DFT results

Cs2AgCrCl6 [P-3m1, trigonal] | r2SCAN+U+rVV10 | V/N 28 Å^3/atom